First-principles data

Formula	Symmetry	Theory	Result
Cs2KNaSe2	Ibam	r2SCAN+rVV10	magnitude of the K quadrupole coupling constant 2.12 MHz; highest NQR transition frequency for K 1.06 MHz; zz component of the Na electric-field-gradient tensor in its principal axis system -0.23 ×10²¹ V/m²; asymmetry parameter of the electric field gradient at Na 0.71; magnitude of the Na quadrupole coupling constant 0.588 MHz; highest NQR transition frequency for Na 0.318 MHz
CsScGeBr6	P312	r2SCAN+rVV10	magnitude of the Sc quadrupole coupling constant 0.981 MHz; highest NQR transition frequency for Sc 0.210 MHz; zz component of the Ge electric-field-gradient tensor in its principal axis system -0.162 ×10²¹ V/m²; asymmetry parameter of the electric field gradient at Ge 0.00; magnitude of the Ge quadrupole coupling constant 0.767 MHz; highest NQR transition frequency for Ge 0.128 MHz
KInZrF6	P-31c	r²SCAN	magnitude of the In quadrupole coupling constant 50.7 MHz; highest NQR transition frequency for In 8.46 MHz; zz component of the Zr electric-field-gradient tensor in its principal axis system 4.41 ×10²¹ V/m²; asymmetry parameter of the electric field gradient at Zr 0.00; magnitude of the Zr quadrupole coupling constant 18.8 MHz; highest NQR transition frequency for Zr 5.63 MHz
CsHSO4	P21/m	r²SCAN	magnitude of the H quadrupole coupling constant 0.030 MHz; highest NQR transition frequency for H 0.028 MHz; zz component of the S electric-field-gradient tensor in its principal axis system -4.14 ×10²¹ V/m²; asymmetry parameter of the electric field gradient at S 0.78; magnitude of the S quadrupole coupling constant 6.94 MHz; highest NQR transition frequency for S 3.81 MHz
GdMoB4	Pbam	r²SCAN	magnitude of the Mo quadrupole coupling constant 1.40 MHz; highest NQR transition frequency for Mo 0.407 MHz
LiMnInCl₄	P2₁/m	r2SCAN+U+rVV10	magnitude of the Mn quadrupole coupling constant 23.3 MHz; highest NQR transition frequency for Mn 6.27 MHz; zz component of the In electric-field-gradient tensor in its principal axis system -4.38 ×10²¹ V/m²; asymmetry parameter of the electric field gradient at In 0.13; magnitude of the In quadrupole coupling constant 81.7 MHz; highest NQR transition frequency for In 13.6 MHz
LaIrAl	Pbcm	r²SCAN	magnitude of the Al quadrupole coupling constant 8.63 MHz; highest NQR transition frequency for Al 2.59 MHz
CaNiP4O12	C2/c	r2SCAN+U	magnitude of the Ni quadrupole coupling constant 6.05 MHz; highest NQR transition frequency for Ni 3.05 MHz
Zr2TiAs2	P4/mbm	r²SCAN	magnitude of the Ti quadrupole coupling constant 18.8 MHz; highest NQR transition frequency for Ti 4.03 MHz; zz component of the As electric-field-gradient tensor in its principal axis system 4.47 ×10²¹ V/m²; asymmetry parameter of the electric field gradient at As 0.53; magnitude of the As quadrupole coupling constant 33.6 MHz; highest NQR transition frequency for As 17.6 MHz
KCaCuH₄	P2₁/m	r²SCAN	magnitude of the Ca quadrupole coupling constant 1.22 MHz; highest NQR transition frequency for Ca 0.262 MHz; zz component of the Cu electric-field-gradient tensor in its principal axis system -2.29 ×10²¹ V/m²; asymmetry parameter of the electric field gradient at Cu 0.68; magnitude of the Cu quadrupole coupling constant 12.2 MHz; highest NQR transition frequency for Cu 6.55 MHz
RuS₂	Pnnm	r²SCAN	magnitude of the S quadrupole coupling constant 26.1 MHz; highest NQR transition frequency for S 13.1 MHz
LaMgCu₂Zn₂	P3̄m1	r²SCAN	magnitude of the Mg quadrupole coupling constant 2.56 MHz; highest NQR transition frequency for Mg 0.769 MHz; zz component of the Cu electric-field-gradient tensor in its principal axis system 3.01 ×10²¹ V/m²; asymmetry parameter of the electric field gradient at Cu 0.00; magnitude of the Cu quadrupole coupling constant 16.0 MHz; highest NQR transition frequency for Cu 8.02 MHz
KMnAmWO₆	P2₁	r2SCAN+U	magnitude of the Mn quadrupole coupling constant 5.04 MHz; highest NQR transition frequency for Mn 1.41 MHz; zz component of the W electric-field-gradient tensor in its principal axis system 4.95 ×10²¹ V/m²; asymmetry parameter of the electric field gradient at W 0.32
DyCu₂Ge₂	I4/mmm	r²SCAN	magnitude of the Ge quadrupole coupling constant 26.6 MHz; highest NQR transition frequency for Ge 4.43 MHz
Pd(AsF₆)Cl	P1	r2SCAN+rVV10	magnitude of the Cl quadrupole coupling constant 52.6 MHz; highest NQR transition frequency for Cl 28.7 MHz
ScTiAs₂	R3̄m	r²SCAN	magnitude of the Ti quadrupole coupling constant 6.62 MHz; highest NQR transition frequency for Ti 1.42 MHz; zz component of the As electric-field-gradient tensor in its principal axis system -0.69 ×10²¹ V/m²; asymmetry parameter of the electric field gradient at As 0.00; magnitude of the As quadrupole coupling constant 5.16 MHz; highest NQR transition frequency for As 2.58 MHz